When Mg2In3CrS8 (space group R-3m, rhombohedral) is calculated with r²SCAN, the S 3p-band center vs. VBM (occupied states) is -2.07 eV.
We ran r²SCAN+rVV10 on RbAgCeBr6 (space group P-31c, trigonal) and found that its Ce 4f-band center vs. VBM (occupied states) is -1.31 eV, its number of 4p electrons per bromine atom in filled states is 5.4 and its Br 4p-band center vs. VBM (occupied states) is -1.91 eV.